Calculations on a free-standing (100) film of 4 cation layers cut from anatase (I41/amd) TiO2 (bare) with r2SCAN on r2SCAN+rVV10 geometries (remark: not checked against measurements; these methods wrongly put other TiO2 phases below rutile) yield an energy relative to bulk rutile (P42/mnm) of 365.1 meV per cation and a bulk transformation energy from rutile (P42/mnm) to the polymorph from which the slab was cut of -42.5 meV per cation.